DFT results

| Compound | Symmetry | Theory | Remark | Result |
|---|---|---|---|---|
| Al3Co4La | R-3m, rhombohedral | GGA-PBEsol | - | theoretical electronic band gap 0.00 eV |
| Al4Cu4WCr3 | I4mm, tetragonal | HSE | - | DOS within ~0.4 eV of E_F 0.262 states/eV per atom; enthalpy of mixing ΔH_mix from the P4/nmm end members CrCuAl and WCuAl 9.244 meV atom⁻¹ |
| PbCd5Se4Te2 | P3m1, trigonal | DFT-LDA | doubtful: it includes the strain energy of another functional's geometry | heat of formation -0.39 eV/atom |
| ZnCdMg2O4 | P-4m2, tetragonal | DFT-LDA | - | theoretical electronic band gap 1.23 eV |